{"formula": "Co32B31Cl", "sg": "Pm", "case": "no spin", "xc": "r2SCAN", "formation energy [eV per atom]": -0.18}